Crystal, Case, Functional, Remark, "(+1/-1) transition level below the conduction band minimum (most stable site for each charge state, hydride only for charge -1) [eV]", "(+1/-1) charge transition level below the conduction band minimum, between the most stable site of each charge state [eV]"
H interstitial in amorphous InGaZnO4 (cooling rate 3 K/ps), 168-atom sample no. 7, HISS, a learned potential made the glass; not checked against measurements, -0.34, -0.12